{"formula": "unsupported 5-cation-layer Hf0.5Zr0.5O2 (-111) slab cleaved from the monoclinic P21/c phase", "case": "alternating Hf and Zr planes, 2 O per surface per 44 Å² cell replaced by 2 F each", "xc": "one-shot HSE06 on r²SCAN+rVV10 orbitals and geometries", "remark": "not checked against measurements; the k-mesh can miss a band edge", "electron affinity from the bulk band edge for the surface with the higher vacuum level [eV]": 4.42, "electron affinity χ of the lower-E_vac face, referenced to the bulk conduction band minimum [eV]": 3.56}
{"formula": "substrate-free brookite-type TiO2 film ((100) orientation, 6 cation layers)", "case": "hkl in the 9.2 × 5.4 × 5.1 Å cell setting, 1 HCl/28 Å² adsorbed on each face", "xc": "one-shot HSE06 on r²SCAN+rVV10 orbitals and geometries", "remark": "not checked against measurements; sensitive to the arrangement of H; one-shot gaps come out too wide in this compound; the k-mesh can miss a band edge", "electron affinity referenced to the mean vacuum level of the two surfaces [eV]": 4.95, "theoretical E_gap (counting any surface states) [eV]": 4.20}
{"formula": "a free-standing (112) film of 8 cation layers cut from tetragonal (P42/nmc) ZrO2", "case": "indexed on a 3.6 × 3.6 × 5.2 Å cell, bare", "xc": "HSE06 on r²SCAN+rVV10 geometries", "remark": "not checked against measurements; it may have no barrier to the lower form; only metastable; the k-mesh can miss a band edge", "electron affinity from the bulk CBM, averaged over both surfaces [eV]": 1.19}
{"formula": "free-standing (110) slab of tetragonal (P42/nmc) HfO2 with 8 cation layers", "case": "hkl in the 3.6 × 3.6 × 5.2 Å cell setting, 2 H2O/26 Å² adsorbed on each face", "xc": "one-shot HSE06 on r²SCAN+rVV10 orbitals and geometries", "remark": "not checked against measurements; it may have no barrier to the lower form; sensitive to the arrangement of H; only metastable; the k-mesh can miss a band edge", "electron affinity from the bulk CBM, averaged over both surfaces [eV]": 0.32}
{"formula": "free-standing α-Al2O3 in the corundum structure (R-3c, (0001) slab, thickness = 5 cation layers)", "case": "bare slab, Miller indices for a 4.8 × 4.8 × 13.0 Å cell", "xc": "one-shot HSE06 on r²SCAN+rVV10 orbitals and geometries", "remark": "not checked against measurements; the k-mesh can miss a band edge", "electron affinity from the bulk CBM, averaged over both surfaces [eV]": -0.52}